Crystal & Case & Functional & Remark & d$_{min}$(Cu–Cu) [angstrom] & max. Cu-Cu bond distance [angstrom] & d(Cu–Ge_ads) [angstrom] \\
\hline
bare Cu(111) & surface Cu atom (bonded to 9 Cu, and to Ge of the adsorbate; level with the adsorbate-free surface's top heavy atom; one of 2 alike) beside reacted GeH4 (split into GeH3 (on Cu) and H (on Cu)), coverage 1.14 per nm² & r2SCAN+rVV10 & other products may be lower & 2.48 & 2.57 & 2.56 \\